{"formula": "TiO(SO4)·H2O", "sg": "P212121", "experiment": "density = 2.71 g/cm³ (orthorhombic)", "xc": "r2SCAN+rVV10", "mass per unit volume [g cm⁻³]": 2.81, "energy above the convex hull of competing phases [meV atom⁻¹]": -8, "cohesive energy per atom [eV per atom]": 4.90}
{"formula": "Mn5CuTe8", "sg": "F-43m, no. 216", "xc": "r2SCAN+rVV10", "mass per unit volume [g cm⁻³]": 6.04, "energy above the convex hull of competing phases [meV atom⁻¹]": 26, "cohesive energy per atom [eV per atom]": 3.36, "DOS at the Fermi level [per eV per atom]": 0.36}
{"formula": "NaFeF3", "sg": "Cmcm", "xc": "r2SCAN+U", "mass per unit volume [g cm⁻³]": 3.85, "energy above the convex hull of competing phases [meV atom⁻¹]": 5}
{"formula": "PbLa2O2", "sg": "I4/mmm", "xc": "r2SCAN", "mass per unit volume [g cm⁻³]": 7.06, "energy above the convex hull of competing phases [meV atom⁻¹]": -48, "cohesive energy per atom [eV per atom]": 6.03, "DOS at the Fermi level [per eV per atom]": 0.29}
{"formula": "Al3RhSc3Si2", "sg": "P-62m, no. 189", "xc": "r2SCAN", "mass per unit volume [g cm⁻³]": 4.08, "energy above the convex hull of competing phases [meV atom⁻¹]": -45, "cohesive energy per atom [eV per atom]": 5.08, "DOS at the Fermi level [per eV per atom]": 0.31}
{"formula": "VHfH4", "sg": "P4/mmm, no. 123", "xc": "r2SCAN", "mass per unit volume [g cm⁻³]": 8.45, "energy above the convex hull of competing phases [meV atom⁻¹]": 3, "cohesive energy per atom [eV per atom]": 3.80, "DOS at the Fermi level [per eV per atom]": 0.19}
{"formula": "AsTe2", "sg": "C2/m, no. 12", "xc": "vdW-DF-cx", "mass per unit volume [g cm⁻³]": 6.47, "energy above the convex hull of competing phases [meV atom⁻¹]": 47, "DOS at the Fermi level [per eV per atom]": 0.42}
{"formula": "GaCoMn", "sg": "P-3m1, no. 164", "xc": "r2SCAN", "mass per unit volume [g cm⁻³]": 7.99, "energy above the convex hull of competing phases [meV atom⁻¹]": 24, "cohesive energy per atom [eV per atom]": 3.83, "DOS at the Fermi level [per eV per atom]": 0.51}
{"formula": "Al2Ti6N", "sg": "I4/mmm, no. 139", "xc": "r2SCAN", "mass per unit volume [g cm⁻³]": 4.34, "energy above the convex hull of competing phases [meV atom⁻¹]": 45, "cohesive energy per atom [eV per atom]": 5.14, "DOS at the Fermi level [per eV per atom]": 0.87}
{"formula": "orthorhombic SnAg3", "experiment": "density = 9.93 g/cm³ (Cu3Ti type (oP8))", "xc": "r2SCAN", "mass per unit volume [g cm⁻³]": 9.76, "energy above the convex hull of competing phases [meV atom⁻¹]": 19, "cohesive energy per atom [eV per atom]": 2.95, "DOS at the Fermi level [per eV per atom]": 0.26}
{"formula": "Rb2W2O7 (rubidium ditungstate)", "sg": "P21/c, no. 14", "xc": "r2SCAN", "mass per unit volume [g cm⁻³]": 6.34, "energy above the convex hull of competing phases [meV atom⁻¹]": -19, "cohesive energy per atom [eV per atom]": 5.78}
{"formula": "LiAg3O2", "sg": "Ibam", "experiment": "density = 7.04 g/cm³", "xc": "r2SCAN", "mass per unit volume [g cm⁻³]": 7.18, "energy above the convex hull of competing phases [meV atom⁻¹]": -26, "cohesive energy per atom [eV per atom]": 3.31}
{"formula": "NpSr3O6", "sg": "R-3, no. 148", "xc": "r2SCAN", "mass per unit volume [g cm⁻³]": 5.71, "energy above the convex hull of competing phases [meV atom⁻¹]": -36, "cohesive energy per atom [eV per atom]": 5.94}
{"formula": "Au17Ca2", "sg": "R-3m, no. 166", "xc": "r2SCAN", "mass per unit volume [g cm⁻³]": 15.29, "energy above the convex hull of competing phases [meV atom⁻¹]": 22, "cohesive energy per atom [eV per atom]": 3.55, "DOS at the Fermi level [per eV per atom]": 0.23}
{"formula": "FeS2Cl5", "sg": "P1, no. 1", "xc": "r2SCAN", "mass per unit volume [g cm⁻³]": 1.86, "energy above the convex hull of competing phases [meV atom⁻¹]": 36, "cohesive energy per atom [eV per atom]": 2.76}
{"formula": "CdNH2I", "sg": "Pmma, no. 51", "xc": "r2SCAN+rVV10", "mass per unit volume [g cm⁻³]": 4.60, "energy above the convex hull of competing phases [meV atom⁻¹]": 11, "cohesive energy per atom [eV per atom]": 2.90}
{"formula": "C15 Fe2Zr", "sg": "Fd-3m, no. 227", "experiment": "density = 7614 kg/m³ (C15 Laves, polycrystal, theoretical density from lattice constant, XRD)", "xc": "r2SCAN", "mass per unit volume [g cm⁻³]": 7.53, "cohesive energy per atom [eV per atom]": 5.21, "DOS at the Fermi level [per eV per atom]": 0.603}
{"formula": "C14 Zn2Ti", "sg": "P63/mmc, no. 194", "xc": "revTPSS", "mass per unit volume [g cm⁻³]": 6.84, "DOS at the Fermi level [per eV per atom]": 0.57}
{"formula": "GaCdSbTe", "sg": "R3m, no. 160", "xc": "r2SCAN", "mass per unit volume [g cm⁻³]": 5.62, "energy above the convex hull of competing phases [meV atom⁻¹]": 44, "cohesive energy per atom [eV per atom]": 2.54}
{"formula": "B3 aluminium arsenide", "experiment": "density = 3.76 g/cm³ (zincblende), cohesive energy = 3.78 eV per atom", "xc": "r2SCAN+rVV10", "mass per unit volume [g cm⁻³]": 3.72, "energy above the convex hull of competing phases [meV atom⁻¹]": -608, "cohesive energy per atom [eV per atom]": 4.01}
{"formula": "NbRh", "sg": "P4/mmm", "xc": "r2SCAN", "mass per unit volume [g cm⁻³]": 10.40, "energy above the convex hull of competing phases [meV atom⁻¹]": 0, "cohesive energy per atom [eV per atom]": 6.39, "DOS at the Fermi level [per eV per atom]": 0.79}
{"formula": "Zn3Te2S", "sg": "Cc", "xc": "r2SCAN+rVV10", "mass per unit volume [g cm⁻³]": 5.37, "energy above the convex hull of competing phases [meV atom⁻¹]": 34, "cohesive energy per atom [eV per atom]": 2.82}
{"formula": "SnCaSr", "sg": "Pnma, no. 62", "xc": "r2SCAN", "mass per unit volume [g cm⁻³]": 3.90, "energy above the convex hull of competing phases [meV atom⁻¹]": -36, "cohesive energy per atom [eV per atom]": 3.19}
{"formula": "β-arsenic(III) telluride", "sg": "R-3m, no. 166", "experiment": "As2Te3 (C2/m): density = 6 g/cm³ (300 K)", "xc": "vdW-DF-cx", "mass per unit volume [g cm⁻³]": 6.46, "energy above the convex hull of competing phases [meV atom⁻¹]": -11, "DOS at the Fermi level [per eV per atom]": 0.01}